Calculated properties

an interstitial O2 molecule in amorphous In-Ga-Zn oxide (In:Ga:Zn = 2:3:1) (mean over sites beside voids) was studied in HSE06 (relaxed in HSE06) (remark: a learned potential made the glass; not checked against measurements, and a related check on crystals missed), where its transition level below conduction band (0/-2) equals 0.71 eV, its transition level below conduction band (0/-1) equals 0.65 eV and its transition level below conduction band (-1/-2) equals 0.75 eV.

The reaction Hf(NMe2)4 → HfC8H24N4(H2)* (in which the surface's O-H bond parts, with what it took from the surface in brackets; Hf(NMe2)4 = tetrakis(dimethylamido)hafnium) at a full inhibitor layer of bis(dimethylamino)dimethylsilane (bound by SiMe2(NMe2)2 + H* → SiC4H12N* + C2H7N; 3.1 per nm²), less one molecule per cell, on amorphous Ta$_2$O$_5$ with 4.7 OH/nm² (cell footprint 1.27 nm², gas pressure set to 10 Pa) was studied in transition-state theory on HSE06-D3(BJ)//r²SCAN+rVV10 (remark: not checked against measurements; a lower path may exist; from a constrained structure, not a true saddle; one patch of a glass that a learned potential made; the slab has a lower form; with estimated vibrations), where its log10 of the net rate per site in s⁻¹, ignoring competing reactions (150 °C) equals -7.4, its log10 of the net rate per site in s⁻¹, ignoring competing reactions (250 °C) equals -7.3 and its log10 of the net rate per site in s⁻¹, ignoring competing reactions (350 °C) equals -7.5.

Within r²SCAN+rVV10, H2S adsorbed on bare TiN(100) (coverage 0.86 per nm², intact) (remark: the program warned about an electronic state) is found to have a shortest bond from adsorbate S to surface Ti of 2.70 Å and a largest change in S-H bond length on adsorption of 0.006 Å.

Within optB88-vdW//r²SCAN+rVV10, the reaction Mo(NMe2)4 → Mo(NMe2)3* + NMe2* (Mo(NMe2)4 = tetrakis(dimethylamido)molybdenum) on bare W(110) (1.13 nm² cell) (remark: r2SCAN+rVV10 missed its lab check on barriers; a higher saddle may lie on the way; other bonds change too) is found to have a transition-state energy (relative to the separated reactants) of -4.17 eV.

the aqueous conversion of [La(H2O)9]³⁺ (tricapped trigonal prismatic, singlet) to [La(H2O)8]³⁺ (square antiprismatic, singlet) (mass-balanced with liquid-phase water) was studied in LC-ωPBE-D3(BJ)/SMD//B3LYP-D4 with no outer waters (remark: not checked against measurements), where its standard Gibbs energy change at 25 °C equals 1.9 kJ/mol.

the process RhI(g) + e⁻ → Rh⁺(g) + I(g) + 2e⁻ was studied in r²SCAN-D4//ωB97X-D3(BJ) (remark: not checked against measurements; includes a large, rough spin-orbit shift; an atom's spin-orbit lowering may be too small), where its thermochemical threshold energy at 0 K equals 10.39 eV.

the gas-phase reaction GaCl2Br → GaClBr + Cl was studied in ωB97M(2)//PBE0-D3(BJ) (remark: not checked against measurements), where its bond dissociation enthalpy at 298 K equals 400.3 kJ/mol.

Within ωB97M-V without VV10//ωB97X-D3(BJ), gaseous CH2Br (name: bromomethyl radical) (remark: not checked against measurements) is found to have a mean static electronic polarizability of 5.34 Å³.

Within r²SCAN+rVV10, Sn(NEtMe)4 adsorbed on α-cristobalite SiO2(101) with 4.9 single silanols per nm² (molecular adsorbate, areal density 0.61 nm⁻²) is found to have a net Bader charge on the adsorbate of 0.18 e and a vacuum level shift on adsorption of -1.07 eV.

an SnS-type monolayer of GeSe (at -2% biaxial strain, relaxed from a polar start) was studied in DFT-LDA (remark: not checked against measurements), where its lattice constant along the armchair axis equals 3.945 Å, its lattice constant along the zigzag axis equals 3.834 Å, its thickness between its outer atomic planes equals 2.67 Å, its polar displacement of the metals along the armchair axis equals 0.166 Å, its in-plane 2D polarization equals 240 pC/m and its effective charge of a metal atom over its polar displacement equals 6.8 e.

the gas-phase reaction TeMe(SiH3) → TeMe + SiH3 was studied in CCSD(T)//PBE0-D3(BJ) (remark: spin-orbit coupling is treated only roughly), where its bond dissociation enthalpy at 298 K equals 254.3 kJ/mol.

Within rev-vdW-DF2, an ordered monolayer of the thiol C12H10S (R-SH → RS* + ½ H2, R = biphenyl-4-yl) on clean Pt(111) (packing density 4.28 molecules/nm², 2 per supercell) (remark: this kind of calculation missed its lab check) is found to have a monolayer thickness (from the uncoated surface's top atom to the molecules', not counting H) of 9.2 Å.

Within RPBE//r²SCAN+rVV10, the reaction AsH2* + H* → AsH* + H2(g) (elimination from an adsorbed fragment; the group's H leaves with the other site's H) at neighbouring atoms of two dimers in one row (Si-AsH2 and Si-H) on 2×1-reconstructed Si(001), otherwise H-terminated (surface supercell of 2.36 nm²) (remark: not checked against measurements; its electronic state is in doubt; the path's product lies well above the lowest) is found to have a reaction energy (to the separated products) of 1.86 eV and a desorption energy of the gaseous product of -0.01 eV.

Within LC-ωPBE-D3(BJ)/SMD//B3LYP-D4, the aqueous cleavage of the Si-Cl bond of Si(OH)3-Cl by F⁻ (3 further explicit waters, etchant at 1 mol/L, associative path) (remark: this method missed its lab check) is found to have a Gibbs energy barrier at 25 °C (largest rise from the reactants or any minimum reached first) of 34.6 kJ/mol and a log10 of the Eyring rate per bond in s⁻¹ (25 °C, 1 mol/L of etchant) of 6.7.

Within harmonic transition-state theory on RPBE//rev-vdW-DF2, the reaction CNH2* → NH2* + C* on Si/Ti-terminated C54-TiSi2(131) (axes a < b < c) (remark: the surface itself rearranges) is found to have a log10 of the forward rate constant in s⁻¹ (200 °C) of 2.3, a log10 of the forward rate constant in s⁻¹ (300 °C) of 4.3, a log10 of the forward rate constant in s⁻¹ (400 °C) of 5.7 and a log10 of the backward rate constant in s⁻¹ (300 °C, per site at unit coverages) of 2.9.

the reaction MoH2Cp2* → MoHCp2* + H* on Si-terminated hexagonal MoSi2(10-11) was studied in harmonic transition-state theory on optB88-vdW//rev-vdW-DF2 (remark: the same calculation in rev-vdW-DF2 missed its lab check on barriers), where its log10 of the forward rate constant in s⁻¹ (200 °C) equals 9.3, its log10 of the forward rate constant in s⁻¹ (300 °C) equals 9.8, its log10 of the forward rate constant in s⁻¹ (400 °C) equals 10.2 and its log10 of the reaction probability per collision from the gas (300 °C) equals 0.0.

Within HSE06 + transition-state theory with r²SCAN prefactors, V_O defect in amorphous In-Ga-Zn oxide, In/Ga/Zn = 3/1/1 (168-atom supercell, sample 3) (remark: a learned potential made the glass; not checked against measurements; the highest saddle's energy is only estimated) is found to have a log10 of the defect's diffusivity in cm²/s (charge +2, at 100 °C) of -19.7, a log10 of the defect's diffusivity in cm²/s (charge +2, at 200 °C) of -15.7, a log10 of the defect's diffusivity in cm²/s (charge +2, at 300 °C) of -13.1 and a log10 of the defect's diffusivity in cm²/s (charge +2, at 400 °C) of -11.4.

Within DD-PBE0 on HSE06 geometries, a vacancy of Y in cubic Y2O3 in Ia-3 (charge +1, spin 1, on the Y site with 6 O at a mean 2.28 Å, about C1 symmetry, nucleus: O with 3 Y at 2.15 to 2.23 Å, 3.14 Å from the atom with the most spin) (remark: the state is in doubt) is found to have an isotropic ¹⁷O hyperfine coupling a of -3.12 MHz, an axial ¹⁷O hyperfine coupling b (A∥ = a + 2b) of -3.64 MHz and a net spin on the atom (in its Voronoi cell) of 0.042 electrons.

Within r2SCAN meta-GGA, a Zn atom (bonded to 4 O at 1.87 to 2.35 Å) in a-In–Ga–Zn–O with cation ratio In:Ga:Zn = 2:2:1 (defect-free, melt-quenched sample 2) (remark: such values missed their lab check; a learned potential made the glass; the sign means little, as η is near 1) is found to have a quadrupole coupling C_Q of ⁶⁷Zn of 33.3 MHz and a field-gradient asymmetry η of 0.94.

Within transition-state theory on r²SCAN+rVV10, the reaction [C6H5N]H* + RuCp2 → [C6H5N]Ru(C5H5)* + CpH (RuCp2 = bis(cyclopentadienyl)ruthenium) at a full inhibitor layer of aniline (bound by aniline → C6H6N* + ½ H2; 1.9 per nm²) on clean Ru(0001) (cell footprint 1.57 nm², gas pressure set to 10 Pa) (remark: not checked against measurements; with estimated vibrations) is found to have a log10 of the prefactor of the reaction from the adsorbed state in s⁻¹ (250 °C) of 12.1 and a log10 of the rate constant of the reaction from the adsorbed state in s⁻¹ (250 °C) of -10.5.

The recoil ejection of Ge(SH) from the surface of Ge(100)-(2×1), with one SH and one H on each dimer, and every SH on the same side of the row (one run with Ge(SH) recoiling as a unit at an initial 6.926 eV along the outward normal, bound to the surface by 3 Ge–Ge bonds, its Ge starting 2.38 Å below the uppermost atom, 1.28 nm² supercell at 0 K) was studied in r²SCAN molecular dynamics, where its force pulling the Ge(SH) back (at 16.19 fs) equals 2.88 eV/Å, its force pulling the Ge(SH) back (at 31.59 fs) equals 3.49 eV/Å, its force pulling the Ge(SH) back (at 51.39 fs) equals 2.17 eV/Å, its force pulling the Ge(SH) back (at 73.39 fs) equals 1.44 eV/Å, its force pulling the Ge(SH) back (at 101.99 fs) equals 0.91 eV/Å and its force pulling the Ge(SH) back (at 134.12 fs) equals 0.87 eV/Å.

Within r²SCAN+rVV10, the reaction Hf-O + H2O → Hf-OH + H-O of one molecule with one Hf-O bond in amorphous phase of Hf$_2$Si$_2$O$_5$N$_2$ (at one 1.96 Å bond picked for a low product, with the attacked Hf bonded to 6 O, and the leaving O to 2 Hf at an angle of 147° to the bond, with the molecule beside it, before it reacts) (remark: a learned potential made the glass; other bonds change too) is found to have a Bader charge of the attacked Hf of 2.65 e, a Bader charge of the leaving O of -1.22 e, a Bader charge of the molecule's O of -1.34 e and a Bader charge of the transferred H of 0.66 e.

the Ni adatom on Ni/Si-terminated fluorite NiSi2(110) (ideal cut) was studied in RPBE + transition-state theory with r²SCAN vibrations (remark: the same calculation in r2SCAN missed its lab check on pure metals' adatoms; this ideal face wouldn't be stable in equilibrium), where its log10 of the defect's own diffusion coefficient in cm²/s at 300 °C (along [-110]) equals -12.5.

Within r²SCAN+rVV10, the reaction O-[C3H9Si]* + Ru(EtCp)2 → O-Ru(EtCp)* + [C3H9Si]EtCp (Ru(EtCp)2 = bis(ethylcyclopentadienyl)ruthenium) at a full inhibitor layer of (dimethylamino)trimethylsilane (bound by SiMe3(NMe2) + H* → SiC3H9* + C2H7N; 3.4 per nm²), less one molecule per cell, on amorphous TiO2 with 4.1 OH per nm² (1.46 nm² cell) (remark: not checked against measurements; one patch of a glass that a learned potential made) is found to have a transition-state energy (relative to the separated reactants) of 3.11 eV, an activation barrier (from the adsorbed state) of 4.07 eV, a reaction energy (from the separated reactants to the adsorbed products) of 2.22 eV and a reaction energy (from the separated reactants to the separated products) of 2.66 eV.

A F–H defect pair (F$_{\mathrm{i}}$–H$_{\mathrm{i}}$) in monoclinic zirconium(IV) oxide (charge +1, spin 1/2, about C1 symmetry, nucleus: H with 1 O at 0.97 Å and 1 Zr at 2.42 Å, part of the defect, 4.41 Å from the atom with the most spin) was studied in HSE06 hybrid DFT, where its isotropic ¹H hyperfine coupling a equals 0.08 MHz, its axial ¹H hyperfine coupling b (A∥ = a + 2b) equals 0.82 MHz and its net spin on the atom (in its Voronoi cell) equals 0.000 electrons.

Mg on Al's site in α-Al2O3 in R-3c (charge -1) was studied in r2SCAN meta-GGA (remark: such values missed their lab check, which had only other elements), where its initial-state Al 2p binding-energy shift from the perfect crystal (one atom 2.7 Å from the defect's centre) equals -0.57 eV, its initial-state Al 2p binding-energy shift from the perfect crystal (mean over 3 atoms 2.8 Å from the defect's centre) equals -0.48 eV and its initial-state Al 2p binding-energy shift from the perfect crystal (mean over 3 atoms 3.2 Å from the defect's centre) equals -0.45 eV.

PF$_3$-covered Al/Ir-terminated IrAl(110) (A = 1.02 nm²) was studied in r²SCAN+rVV10//rev-vdW-DF2 (remark: not checked against measurements; a forced packing, past saturation), where its mean adsorption energy per adsorbate (negative if bound) (6.8 per nm²) equals -1.50 eV and its mean adsorption energy per adsorbate (negative if bound) (7.8 per nm²) equals -0.69 eV.

MeSH adsorbed on bare RuO2(110) (molecular adsorbate, areal density 0.85 nm⁻²) was studied in rev-vdW-DF2 (remark: the same calculation in r2SCAN+rVV10 missed its lab check; at best metastable, as a reacted form is lower in r2SCAN+rVV10), where its adsorption energy (negative if bound) equals -1.72 eV.

Within RPBE ΔSCF on r²SCAN+rVV10 geometries, a surface Al atom (bonded to 6 Ni and 3 Al, and to Cl and W of the adsorbate; 0.1 Å above the adsorbate-free surface's top heavy atom) beside reacted WCl6 (split into Cl4W (on Al and Ni) and 2 × Cl (on Al and Ni)) on pristine NiAl (110) facet (θ = 1.08 nm⁻²) (remark: its lab check passed, but had no case like this; other products may be lower) is found to have a core-level Al 2p3/2 binding-energy shift (relative to the substrate's own line) of 0.47 eV.

Within HSE06 ΔSCF, a C atom (bonded to 3 Si at 1.86 to 1.90 Å and 1 Al at 1.99 Å; 0.8 Å into the 4H-SiC from the interface at the C face (000-1) of 4H-SiC) in a stack of Al$_2$O$_3$ on a 4H-SiC(0001) substrate (remark: atoms' shifts narrowly missed their lab check; one small model of the interface) is found to have a core-level C 1s binding-energy shift (relative to the mean line inside the 4H-SiC) of 0.02 eV.

the gas-phase ion-pair formation e⁻ + Si(CH2Ph)(OMe)3 → Si(OMe)3⁺ + CH2Ph⁻ + e⁻ was studied in ωB97M-V//ωB97X-D3(BJ) (remark: not checked against measurements), where its thermochemical threshold energy at 0 K equals 8.82 eV.

Within r²SCAN+rVV10, Sc-doped m-ZrO$_2$ (P21/c), 6.25 cat% Sc, with 1.56% compensating O vacancies (epitaxially strained to the (001) plane of the polar phase at +1% biaxial strain, in its own lowest-energy orientation, single Zr$_{30}$Sc$_2$O$_{63}$ SQS) is found to have a density of 5.658 g/cm³ and an effective polar phonon frequency of 340 cm-1.